First-principles data

At the r²SCAN+rVV10 level, Cl4Cs2I2Zr [I4/mmm] shows an E_f of -2.08 eV/atom.

At the r2SCAN level, Pd5AlI2 [I4/mmm] shows a solar absorptivity of a planar surface of 50 %, a quasi-static Q_LSPR (−ε_1/ε_2) at 633 nm of 0.00, a R(633 nm) of 57 % and a visible light transmission (VLT) at 10 nm film thickness of 26 %.